First-principles data

When Ca and Ge co-doped wurtzite GaN (8.33% and 8.33% of cation sites, respectively) (zero stress, one Ga₄₀Ca₄Ge₄N₄₈ special quasirandom structure (SQS)) is calculated with DFT-HSE06 (remark: not checked against measurements), the lattice parameter a is 3.226 Å and the unit-cell dimension along the c axis is 5.235 Å. We ran rev-vdW-DF2 on the reaction Hf(N(CH3)2)2N* → Hf(N(CH3)2)2* + N* on Hf/N-terminated HfN(100) (remark: this method missed its lab check; the program warned about an electronic state) and found that its activation energy from the adsorbed reactant is 3.13 eV. We ran ωB97X-D3(BJ) on gaseous GeCl3(NHtBu)⁻ (doublet, anion of: (tert-butylamino)trichlorogermane) and found that its distance from the Ge centre to the nearest ligand Cl atom is 2.248 Å, its maximum Ge–Cl distance (central atom to ligand) is 2.392 Å, its distance between Ge and N is 1.834 Å, its smallest Cl–Ge–Cl bond angle is 99 °, its max. bond angle Cl-Ge-Cl is 150 ° and its smallest angle between Ge–Cl and Ge–N bonds at the same Ge atom is 91 °. We ran PBE0-D3(BJ)//ωB97X-D3(BJ) on gaseous MnCp2 (name: bis(cyclopentadienyl)manganese) (remark: not checked against measurements; the double hybrid and the other functionals disagree; a ground state's spin is unsure) and found that its AEA is 0.42 eV. We ran DFT-r2SCAN on an O atom (neighbours Zn at 1.93 Å (which has 3 O), Zn at 1.98 Å (4 O), Zn at 2.07 Å (5 O), In at 2.41 Å (6 O); 4.96 Å from the defect) at an O vacancy holding one H (charge 0; as H on metal; the missing O was bonded to 3 In and 1 Ga; nearest metals Ga at 1.9 Å, In at 2.6 Å, In at 2.6 Å, In at 3.2 Å and Ga at 3.2 Å) in low-density a-InGaZnO₄ (ρ = 5.53 g/cm³) (remark: not checked against measurements; a learned potential made the glass; this form is never the stable one in HSE06) and found that its isotropic ¹⁷O hyperfine constant a_iso is -24.6 MHz, its smallest-magnitude principal value of the ¹⁷O hyperfine tensor is -10.0 MHz, its principal value of A(¹⁷O) with the second-largest magnitude is -10.2 MHz and its largest-magnitude ¹⁷O A-tensor principal component is -53.5 MHz. When a self-adatom on Ir(111) precovered with 16.5 Si atoms nm⁻² (supercell area of 1.03 nm²) is calculated with rev-vdW-DF2 (remark: the surface itself rearranges; the layer has a lower arrangement that the search missed; the layer is metastable), the shortest Ir–Si bond length between adsorbate and surface is 2.31 Å. We ran RPBE//r2SCAN+rVV10 on the etch step *TiF2 + HF(g) → *TiF2-F + H (on 1 O) (HF splitting its H-F bond; once the site has reacted with 2 HF) on bare anatase TiO2(101) (1.16 nm² cell) (remark: not checked against measurements; other bonds change too) and found that its ΔE_rxn for the same dissociation from isolated reactants to the lowest-energy product located (not necessarily the bonding shown in the equation) is -0.85 eV. We ran ωB97X-D3(BJ) on gaseous Hf(N(SiH3)2)(MeCp)(CH3)2 and found that its net dipole moment is 1.84 D. When the reaction [SnF(OH)₃(H₂O)₂](aq) ⇌ [SnF(OH)₄(H₂O)]⁻(aq) + H⁺(aq) is calculated with ωB97M-V/SMD//B3LYP-D4 with 12 explicit outer waters (remark: this method missed its lab check; the method's mean absolute error on like measurements is 1.6 log units), the pK_a at 25 °C is 1.9 and the standard Gibbs energy of reaction (ΔrG°) at 25 °C is 11.0 kJ mol⁻¹. When the reaction GaCH3(g) + H* → GaH(CH3)* (insertion in a surface bond) at a surface Ga atom on H-covered GaN(0001) (H on three top atoms in four, 1.05 nm² cell) is calculated with RPBE//r2SCAN+rVV10 (remark: not checked against measurements; other bonds change too), the Ea,rev is 0.98 eV. We ran rev-vdW-DF2 on substitutional As on the Si site 2.3 Å below the Mo/Si-terminated (110) surface of tetragonal MoSi₂ (remark: this method missed its lab check on pure metals) and found that its substitutional incorporation energy (As source: gaseous AsH₃ minus 3/2 H₂, Si sink: crystalline Si) is -0.11 eV and its segregation energy relative to the equivalent site 4.5 Å below the surface (negative if this site is favored) is -0.04 eV. When an ordered monolayer of the phosphonic acid C2H7O3P (R-PO(OH)2 → RPO3H* + ½ H2, R = ethyl) on bare Mo(110) (4.77 molecules per nm², 1 per cell) is calculated with BEEF-vdW on rev-vdW-DF2 geometries (remark: this kind of calculation missed its lab check; such changes were mostly too negative), the coating-induced work function change is -2.58 eV.